| Formula | Space group | System | Functional | Result |
|---|---|---|---|---|
| zincblende CoO | - | - | r2SCAN+U | magnetization M 0.0 Bohr magnetons per atom |
| V5C2 | #15 | (3 1 0) face | r2SCAN meta-GGA | E_vac − EF 4.0 eV |